Calculated properties

At the r2SCAN+U with HSE06's shift level, amorphous Si61La30B9 oxide (remark: a learned potential made the glass) shows a theoretical Tauc gap of 6.422 eV and a refractive index at 633 nm of 1.675.